DFT results

With r2SCAN+rVV10, we obtain for a sheet of HfZrSSe3 (Cm) (2 layers) a calculated lowest direct bandgap of 0.864 eV.

With DFT (PBEsol), we obtain for Be8Hf3Zr intermetallic (Fmmm, No. 69) a density of electronic states g(E) within roughly 0.4 eV on either side of the Fermi level of 0.608 states/eV per atom, a G_VRH of 103.9 GPa, a polycrystalline Young's modulus (Hill) of 245.9 GPa, a highest phonon frequency at q = 0 for the cell used in the calculation of 619.5 cm-1, a mixing enthalpy with respect to P6/mmm Be2Hf and P6/mmm Be2Zr of 0.391 meV atom⁻¹ and a νH of 0.183.